{"formula": "monoclinic In3AlLa2Te6", "sg": "Cm", "xc": "PET-OMat-S (machine-learned potential)", "remark": "doubtful: the cell and its end members may not have kept one structure", "energy of mixing from LaInTe2 and AlInTe2 in the R3m structure [meV/atom]": 47.49}